First-principles data

DFT (r2SCAN) run on fcc Cu bicrystal with substitutional Se at its Σ5 (210)[001] symmetric tilt boundary, one Se atom per 0.14 nm² of GB area, tension normal to the GB at 0 K, lateral lattice parameters fixed, 30-site bicrystal, minimum width 3.6 Å, GB spacing 12 Å, strain relative to the length of the clean bicrystal finished: bond length of the Cu–Cu neighbors most stretched under load at 0% applied strain = 2.86 Å, largest inscribed sphere radius at 0% strain, with atoms treated as points = 2.1 Å